Computed values

Task: estimate the LAK ΔSCF on r²SCAN geometries result for a Zn atom (neighbours O at 1.89, 1.93, 1.94 and 2.19 Å; nearest metal Ga at 2.77 Å; 2.83 Å from the defect) at an O vacancy (charge +2; the missing O was bonded to 1 In, 2 Ga and 1 Zn; nearest metals Ga at 2.1 Å, Ga at 2.2 Å, In at 2.5 Å, Zn at 2.8 Å and Ga at 3.7 Å) in a-InGaZnO4 (low density, 5.53 g/cc) (remark: not checked against measurements; a learned potential made the glass; without the cell's charged background, about 0.2 eV higher per unit of positive charge).
Answer: Zn 2p core-level binding energy shift relative to the Zn average in the defect-free film 0.59 eV